[hybrid DFT (HSE06)] (001)-oriented monoclinic AlAg3 surface in C2/c, t_film = 7.0 Å (remark: doubtful): electronic DOS in a window of about ±0.2 eV centered on the Fermi energy = 0.343 states/eV per atom
[AM05] (010)-oriented orthorhombic VZr2CN2 surface in Imm2, t_film = 4.5 Å: electronic DOS in a window of about ±0.2 eV centered on the Fermi energy = 0.474 states/eV per atom
[DFT-PBEsol] Ti3Co2Cu in P4/mmm, (110) surface, 6.3 Å film: magnetic moment = 0.00 μB per atom
[PBEsol+D3] BiCuSeTe, neutral antisite selenium on the tellurium sublattice in a sheet, cell size N_atoms = 32: EA = 4.88 eV
[DFT-PBEsol] monoclinic In3Tl3Au6Ba2 in Pm: average volume per atom = 24.4 Å^3/atom
[hybrid DFT (HSE06)] Zr2Ti3NbN6 in P3m1, Bi substituting for Zr (site 1 of 2), 1 in 8: electronic DOS in a window of about ±0.4 eV centered on the Fermi energy = 0.293 states/eV per atom
[hybrid DFT (HSE06)] (110)-oriented cubic AlTlFr2F6 surface in Fm-3m, t_film = 9.6 Å: surface energy per unit area = 0.26 J m⁻²
[hybrid DFT (HSE06)] LiLa2O3H in Immm, (010) surface, 5.6 Å film: EA = 1.47 eV